Simulation summary

Within r²SCAN+rVV10, TiAl$_3$ (112) grown on RbLuSe$_2$ (10$\bar{1}$4) is found to have a closest atomic contact across the interface of 2.72 angstrom and an interface dipole of 1.21 eV.

R-3m HgIn(11-20) on F-43m HoNiSb(110) was studied in r²SCAN+rVV10, where its closest atomic contact across the interface equals 2.55 angstrom and its interface dipole equals 0.38 eV.

Within r²SCAN+rVV10, rock-salt NbN (100) grown on AlAs (110) is found to have a closest atomic contact across the interface of 1.89 angstrom and an interface dipole of -1.54 eV.

cubic C (110) grown on BaB$_2$O$_4$ (11$\bar{2}$0) was studied in r²SCAN+rVV10, where its closest atomic contact across the interface equals 1.39 angstrom.

Within r²SCAN+rVV10, P63/mmc Ti3Al(10-10) on P63/mmc MoTe2(0001) is found to have a closest atomic contact across the interface of 2.67 angstrom and an interface dipole of -0.79 eV.

Within r²SCAN+rVV10, Bi$_3$Se$_4$ (0001) grown on ZnSnF$_6$ (01$\bar{1}$2) is found to have a closest atomic contact across the interface of 2.89 angstrom and an interface dipole of -1.25 eV.

Within r²SCAN+rVV10, P63/mmc Ti3Al(0001) on R-3c InF3(01-12) is found to have a closest atomic contact across the interface of 1.85 angstrom and an interface dipole of 0.04 eV.

Within r²SCAN+rVV10, I4/mmm Pt2Si(101) on I41/a HfGeO4(001) is found to have a closest atomic contact across the interface of 2.27 angstrom and an interface dipole of 0.33 eV.

Within r²SCAN+rVV10, YGe$_3$ (010) grown on LaAsTe (001) is found to have a closest atomic contact across the interface of 2.89 angstrom and an interface dipole of -1.06 eV.

Within r²SCAN+rVV10, TiSi$_2$ (001) (Fddd) grown on SiS$_2$ (100) is found to have a closest atomic contact across the interface of 2.51 angstrom and an interface dipole of -0.50 eV.

TiGe$_2$ (010) grown on PbCl$_2$ (001) was studied in r²SCAN+rVV10, where its closest atomic contact across the interface equals 2.32 angstrom and its interface dipole equals 0.87 eV.

Within r²SCAN+rVV10, Co$_2$B (211) grown on hexagonal MoS$_2$ (0001) is found to have a closest atomic contact across the interface of 2.04 angstrom and an interface dipole of 0.10 eV.

Cu$_3$Al (001) grown on ZnGeO$_3$ (0001) was studied in r²SCAN+rVV10, where its closest atomic contact across the interface equals 1.98 angstrom and its interface dipole equals 0.86 eV.

Rh$_2$P (111) grown on CaMg$_2$N$_2$ (0001) was studied in r²SCAN+rVV10, where its closest atomic contact across the interface equals 1.99 angstrom and its interface dipole equals 1.64 eV.

Within r²SCAN+rVV10, Fd-3m C(111) on P63/mmc SrAgP(0001) is found to have a closest atomic contact across the interface of 1.85 angstrom.

P6/mmm YSi2(10-11) on Pnma Sb2S3(100) was studied in r²SCAN+rVV10, where its closest atomic contact across the interface equals 2.63 angstrom and its interface dipole equals -0.25 eV.

Within r²SCAN+rVV10, Pm-3m MgAu(100) on Fd-3m Ca2Ta2O7(100) is found to have a closest atomic contact across the interface of 1.99 angstrom and an interface dipole of 0.10 eV.

Within r²SCAN+rVV10, LiZn (100) grown on LiNbO$_2$ (0001) is found to have a closest atomic contact across the interface of 1.97 angstrom and an interface dipole of 2.89 eV.

Within r²SCAN+rVV10, rhombohedral LaAlO$_3$ (01$\bar{1}$2) grown on MnS (100) is found to have a closest atomic contact across the interface of 2.01 angstrom.

rock-salt NbN (100) grown on Si$_3$Ge (112) [diamond structure (110)] was studied in r²SCAN+rVV10, where its closest atomic contact across the interface equals 2.61 angstrom and its interface dipole equals -2.06 eV.

MnGa (001) grown on SnSe (010) (Cmcm) was studied in r²SCAN+rVV10, where its closest atomic contact across the interface equals 2.43 angstrom.

Within r²SCAN+rVV10, AlB$_2$ (0001) grown on YF$_3$ (010) is found to have a closest atomic contact across the interface of 2.83 angstrom and an interface dipole of 0.05 eV.

Within r²SCAN+rVV10, monoclinic MoTe$_2$ (001) grown on Cu$_2$SiS$_3$ (010) is found to have a closest atomic contact across the interface of 3.42 angstrom and an interface dipole of 0.01 eV.

Within r²SCAN+rVV10, P63/mmc Dy(10-11) on R-3m CaGa2As2(11-20) is found to have a closest atomic contact across the interface of 2.83 angstrom and an interface dipole of -0.35 eV.